First-principles data

According to r²SCAN, ZrPdAl [No. 189] has a B$_0$ of 146 GPa.